Calculated properties

Calculations on the reaction O-[C4H12NSi]* + CoCp2 → O-Co(C5H5)* + [C4H12NSi]C5H5 (CoCp2 = bis(cyclopentadienyl)cobalt) at a full inhibitor layer of bis(dimethylamino)dimethylsilane (bound by SiMe2(NMe2)2 + H* → SiC4H12N* + C2H7N; 2.1 per nm²) on a-SiO$_{2}$ (4.1 OH/nm²) (1.45 nm² slab cell, gas phase at 10 Pa) with transition-state theory on HSE06-D3(BJ)//r2SCAN+rVV10 (remark: not checked against measurements; from a constrained structure, not a true saddle; its electronic state is in doubt; one patch of a glass that a learned potential made; the slab has a lower form; with estimated vibrations) yield a log10 of the rate constant of the reaction from the adsorbed state in s⁻¹ (250 °C) of -26.8.

With r2SCAN+rVV10, we obtain for a 3-atom Pt cluster on monolayer MoS2 (lowest flat-lying form) a shortest Pt-Pt distance within the cluster of 2.79 Å, a shortest distance to a surface S atom of 2.23 Å, a net Bader charge on the cluster of 0.11 e, a net Hirshfeld spin moment on the cluster of 0.0 μB and an adhesion energy against the free cluster frozen in this shape (positive if bound) of 4.58 eV.